First-principles data

Na2Te5 [C2/m] by HSE06 => average Na-site bond length (10 nearest neighbors) 3.688 Å